Calculated properties

DFT-LDA run on CdSbP (I212121, #24) finished: formation energy per atom = 0.01 eV atom⁻¹
r2SCAN meta-GGA run on CaMg2S3 (P-3m1, #164) finished: formation energy per atom = -1.91 eV atom⁻¹
DFT-LDA run on ordered NiGe0.5Si0.5 (Pmn21, #31) (remark: doubtful: it includes the strain energy of another functional's geometry) finished: formation energy per atom = -0.47 eV atom⁻¹
r2SCAN+D3(BJ)-ATM run on AcCuOTe (P4/nmm) finished: formation energy per atom = -2.09 eV atom⁻¹